DFT results

Crystal	Space group	Case	Method	Remark	Result
rhombohedral Ba₃La₄O₉	No. 146	scandium substituting for lanthanum (Sc_La) (site 4 of 4), on 1 of 8 sublattice sites	DFT-HSE06	-	theoretical largest Eg near the Fermi energy 4.430 eV; theoretical E_LUMO − E_HOMO 4.430 eV
MoRu6	-	(001) film, about 12 Å thick ({210} on the underlying cubic axes), with Ni for the outermost Ru	N12	-	theoretical band gap 0.00 eV
V2Ti2O7	P-1	(010) surface, 10.0 Å film	DFT-PBEsol	-	surface energy per unit area 0.89 J/m^2
tetragonal La₂Rh₄ZnGa₃	No. 115	-	r²SCAN+rVV10	-	N(E) within ~0.4 eV of EF 0.462 states/eV per atom
orthorhombic selenious anhydride (SeO₂)	No. 19	nitrogen substituting for oxygen (N_O) (1-fold site), on 1 of 16 sublattice sites	rVV10	-	total spin magnetic moment of the cell 1 Bohr magnetons; largest atomic spin magnetic moment 0.602 Bohr magnetons
rhombohedral AgNi₂AsO₆	No. 146	neutral arsenic self-interstitial (Asᵢ), 40-atom supercell	DFT-HSE06	doubtful: two programs disagree under PBEsol	total spin magnetic moment of the cell 13 Bohr magnetons
rhombohedral Ba₃CaAu	No. 166	-	DFT-PBEsol	-	N(E) within ~0.4 eV of EF 1.225 states/eV per atom
MgPb2Sn2S5	R3m	Se substituting for S (site 3 of 5), 1 in 15	r²SCAN+rVV10	-	energy of substitution 0.24 eV
monoclinic Zr₅Ru	No. 12	(100) face, film thickness 20.5 Å	optB88-vdW	-	electron work function 2.97 eV
monoclinic Y₂C₃N₆	No. 12	-	DFT-r2SCAN	-	bulk elastic modulus 110 GPa
rhombohedral CaCu₂Si	No. 166	(112̄0) face, film thickness 8.1 Å	DFT (LDA)	doubtful: it includes the strain energy of another functional's geometry	surface energy per unit area 1.37 J/m^2
rhombohedral Mg₃Y₄Bi	No. 166	(112̄0) face, film thickness 13.3 Å	r²SCAN+SOC	doubtful: it includes the strain energy of another functional's geometry	surface energy per unit area 0.89 J/m^2